DFT results

Hg₃ZrSe₂Br₆ [P2₁/c], (001) surface, d_slab = 20.3 Å | DFT-HSE06 | mean nearest-neighbor separation 2.555 angstrom | separation of the film's two opposite outermost atomic planes 18.54 angstrom | separation of the closest pair of atoms 2.445 angstrom
CsAuF₆ (cesium gold fluoride) [R3̄], (112̄0) surface, d_slab = 11.9 Å | DFT-r2SCAN | mean nearest-neighbor separation 2.056 angstrom | separation of the film's two opposite outermost atomic planes 10.82 angstrom | separation of the closest pair of atoms 1.903 angstrom
Mg₂Ru₂P (magnesium ruthenium phosphide) [P4/mbm], (100) surface, d_slab = 6.0 Å | DFT-r2SCAN | mean nearest-neighbor separation 2.422 angstrom | separation of the film's two opposite outermost atomic planes 4.997 angstrom | separation of the closest pair of atoms 2.188 angstrom
GaTaO₄ (gallium tantalum oxide) [Pna2₁], (010) surface, d_slab = 13.9 Å | DFT-r2SCAN | mean nearest-neighbor separation 1.902 angstrom | separation of the film's two opposite outermost atomic planes 13.74 angstrom | separation of the closest pair of atoms 1.809 angstrom
Ca-Ga-Al compound Ca₂Ga₃Al, thin (010)-oriented layer, ca. 9 Å thick, in the ordered crystal's own setting, outermost Al sites occupied by In | DFT-PBEsol | mean nearest-neighbor separation 2.789 angstrom | height difference Δz between the highest and lowest atoms 7.349 angstrom | first-neighbor distance from a substitutional site to the film's host atoms 2.759 angstrom
GaSe₂ (gallium selenide) [P1̄], freestanding sheet, 4-layer-thick film | HSE06+D3 | mean nearest-neighbor separation 2.378 angstrom | height difference Δz between the highest and lowest atoms 19.05 angstrom | average spacing between neighboring layers 5.374 angstrom
YGaI₄ (yttrium gallium iodide) [C2/m], freestanding sheet, 3-layer-thick film | r2SCAN+rVV10 | mean nearest-neighbor separation 3.043 angstrom | height difference Δz between the highest and lowest atoms 17.16 angstrom | average spacing between neighboring layers 6.835 angstrom
Pt-Pd-Cu compound Pt₂Pd₃Cu [P4/mmm], (110) surface, d_slab = 3.9 Å | DFT-r2SCAN | mean nearest-neighbor separation 2.615 angstrom | separation of the film's two opposite outermost atomic planes 2.097 angstrom | separation of the closest pair of atoms 2.545 angstrom